Rb2GeClBr5 in I4mm, +1.6% equibiaxial strain in (001) | DFT-HSE06 | computed smallest direct gap 2.240 eV
Zr3Co2Ga3 in P-62m, strained +6.75% in shear between [1-100] and [0001] | DFT-PBEsol | density of states within about 0.2 eV of the Fermi level 0.578 states/eV per atom | energy relative to the unstrained cell 20.99 meV/atom | shear stress 6.011 GPa
YUBi2 in P4/mmm | PET-OMat-S (machine-learned potential) (remark: without LO-TO splitting) | highest zone-center phonon 139 cm⁻¹
RbLiCuAs in P21/m, +1% equibiaxial strain in (001) | DSH | computed band gap 1.8 eV
Fe3Mn2Pt4Au3 in P2/m | DFT-r2SCAN | density of states within about 0.4 eV of the Fermi level 0.613 states/eV per atom | spin polarisation near the Fermi level -31.95 % | largest spin moment on one atom 4.018 μB
C4H5NO4S in P-1, +2% (100) biaxial strain, out-of-plane dimension fixed | GW (G0W0@r²SCAN) | computed smallest direct gap 6.807 eV
Mo4GaPbC2 in P-6m2 | PET-MAD-S 1.6 (machine-learned potential) | elastic constant C44 44.68 GPa | Poisson's ratio (Hill average) 0.353 | longitudinal speed of sound in a polycrystal 5.138 km/s | transverse speed of sound in a polycrystal 2.449 km/s | elastic Debye temperature 337.9 K
Sr2AgBi in Fm-3m | DFT-PBEsol | volume 31 Å³ per atom
SrCuGe3 in I4mm | DFT-HSE06 | lowest optical phonon at the zone centre (negative if imaginary) 93.64 cm⁻¹
Rb2MnCl6 in Fm-3m, moments aligned ↑↑↓↓ | DFT-r2SCAN | magnetic moment 0.0 μB per atom
ScGaAl2N4 in C2/m | HSE12s | computed band gap 3.3 eV
Ge3C2 in I-4m2 | rev-vdW-DF2 | density of states within about 0.2 eV of the Fermi level 0.277 states/eV per atom
PdPt4 in C2/m, pressurized to 4 GPa | OFR2 | density of states within about 0.2 eV of the Fermi level 1.800 states/eV per atom
Cs2NaMnH6 in P-3m1, spins parallel | BLYP | computed band gap 0.2 eV
C5H3ClN2O2 in P1, pressurized to 4 GPa | r²SCAN+D3(BJ) | hole mass (harmonic mean over directions) 4.430 m_e | median energy of the optical transitions 6.356 eV
Ta5In2C3 in R-3m | PET-OMAD-S (machine-learned potential) | lowest optical phonon at the zone centre (negative if imaginary) 44.46 cm⁻¹
SnZn3S2Se2 in Cmm2 | DFT-r2SCAN | computed smallest direct gap 1.833 eV
IrCo3Ag in R3m | DFT-r2SCAN | volume 13 Å³ per atom
VMnFeGa in F-43m, uniaxial [111] strain of +2.4% | MS-B86bl (remark: doubtful) | density of states within about 0.2 eV of the Fermi level 0.592 states/eV per atom | mean Fermi velocity 1.963 10⁵ m/s | spin polarisation near the Fermi level -93.22 % | largest spin moment on one atom 1.286 μB
MoWO6 in P4mm, uniaxial [110] strain of -0.8% | DFT-r2SCAN | computed smallest direct gap 0.487 eV
Nb5VRhNi in Pmm2 | DFT-PBEsol | volume 16 Å³ per atom
Hf4Ag3PdCu4 in Pmm2 | DFT-HSE06 (remark: doubtful: it includes the strain energy of another functional's geometry) | energy relative to the I4mm order -2.184 meV/atom
Ni3AuSn2 in P6/mmm | PET-OMat-S (machine-learned potential) | formation energy -0.1 eV per atom
PtMo2Se2Te4 in P-6m2, +2% equibiaxial strain in (0001) | r²SCAN+rVV10 | lattice constant a 3.629 Å | lattice constant c 20.52 Å | density 7.492 g/cm³ | mean distance to the nearest neighbour 2.678 Å | shortest distance from Te to its first shell of neighbours 2.741 Å | longest distance from Te to its first shell of neighbours 2.741 Å